Calculated properties

formula; space group; case; method; remark; result
Pr₂NpO₄Se; R3̄m; -; r²SCAN+U; -; formation energy -3.42 eV/atom
double perovskite Ba₂GdSbO₆; -; -; r²SCAN; -; formation energy -2.90 eV/atom
Sr₄La₄Al₆HfWO₂₄; C2/m; -; r²SCAN; -; volume 11.5 Å³/atom
SrBeSi; P6₃/mmc; -; r²SCAN+rVV10; -; formation energy -0.34 eV/atom
KBa₃Zr₂Nb₂O₁₂; P4̄m2; -; r²SCAN, from the Fermi surface; -; mean plasma frequency 2.54 eV
LaPtGe2; Immm; -; r²SCAN; -; calculated band gap 0.00 eV
LaInBiAs(101) slab; P2₁/m; -; r²SCAN+rVV10; -; work function 3.91 eV
ordered Hf₀.₅Zr₀.₅N; P6₃/mmc; -; r²SCAN, from the Fermi surface; -; mean plasma frequency 1.77 eV
MgMnTeO₆; P3̄1c; -; Boltzmann equation in r²SCAN; -; "share of the lattice thermal conductivity that is tunnelling between modes at 300 K by the Boltzmann equation in r2SCAN 2.17 %; mean width of the phonons, as a share of their frequency, at 300 K by the Boltzmann equation in r2SCAN 1.00 %"
Er₂Mo₂O₇; P1; -; r²SCAN+U; 4f moments left out; net magnetic moment 0.00 μB/atom
MgAl₂GeN₄(010) slab; Pmn2₁; -; r²SCAN; -; surface energy 1.99 J/m2
LiPd₂Cu₂; Amm2; -; r²SCAN; -; volume 12.8 Å³/atom
CaSnO3; R-3; -; HSE06; -; formation energy -2.30 eV/atom
Y₂N; R3̄m; spin-orbit: if heavy; r²SCAN; -; resistivity at 300 K of a square wire 8 nm wide in r2SCAN, with any correction for spin-orbit coupling 47.2 μΩ cm
RbRuOF₅; P1; -; HSE06; -; calculated band gap 2.22 eV
Li₂BaCd₄; I4/mmm; -; r²SCAN; -; "ratio of the second-greatest to the greatest of the three principal plasma energies 0.84; share of sunlight that a flat surface absorbs 35 %; transmittance of daylight through a film 10 nm thick 19 %; plasmonic quality −ε1/ε2 at 350 nm 1.72; reflectance at 350 nm 72 %; contrast of the reflectance between polarisations at 350 nm 3 points"